DFT results

| Compound | Case | Functional | Remark | ∠(C–Sn–N)_max [°] |
|---|---|---|---|---|
| gaseous SnMe3(NH2)⁻ | doublet, anion of: amidotrimethyltin | ωB97X-D3(BJ) | the ion is at best metastable | 164 |